Simulation summary

Compound, Case, Method, Remark, "Eb,H (positive if bound) w.r.t. interstitial H 5.8 Å into Al0.25Ga0.75N at EF = EV(Al0.25Ga0.75N) [eV]", "Binding energy of H (positive for bound) referenced to the H interstitial 5.8 Å deep in Al0.25Ga0.75N, EF at midgap of Al0.25Ga0.75N [eV]"
N vacancy plus H close to the interface between Si3N4 and a polar face of Al0.25Ga0.75N, "1.4 Å inside Al0.25Ga0.75N from interface 1, where its (0001) metal face meets Si3N4", HSE, one site in one model; the passivant doesn't stay bonded at the defect; its depth differs with its charge; not checked against measurements, -0.03, 0.62